First-principles data

| Compound | Symmetry | System | Theory | Remark | Result |
|---|---|---|---|---|---|
| TaWMo2S8 | Cm | - | r2SCAN+rVV10 | - | density of states within about 0.4 eV of the Fermi level 0.244 states/eV per atom |
| Hf2SSeTe2 | P3m1 | P_S, sublattice concentration 1/4 | PBE+D3(BJ) | - | density of states within about 0.4 eV of the Fermi level 0.218 states/eV per atom |
| Sn3WO8 | Immm | - | DFT (PBEsol) | doubtful: the cell and its end members may not have kept one structure | energy of mixing from SnO2 and WO2 in the P42/mnm structure 54.93 meV/atom |
| ordered Hf0.75Zr0.25N | Pm-3m | neutral V_Hf, 32-atom cell, chemical potentials of the pure elements | PET-MAD-S 1.6 (machine-learned potential) | - | formation energy 1.81 eV |
| PbCl2-type barium chloride(010) surface | - | thickness t = 9.3 Å | PBE0@PBE | - | ionization energy 8.05 eV |
| GaAl2B3N6 | P3m1 | Si_B (site 2 of 3), sublattice concentration 1/12 | HSE03 | - | calculated widest gap near the Fermi level 1.859 eV; calculated gap between filled and empty levels 0.774 eV; net spin moment of the cell 0.983 μB; largest spin moment on one atom 0.120 μB |
| VMoN2(10-10) surface | P-3m1 | thickness t = 7.2 Å | r2SCAN meta-GGA | - | surface energy 2.34 J/m2 |
| HfTi2ZrO8 | P422 | - | MS2 | doubtful: the cell and its end members may not have kept one structure | energy of mixing from Hf3ZrO8 and Ti3ZrO8 in the P-42m structure -33.72 meV/atom |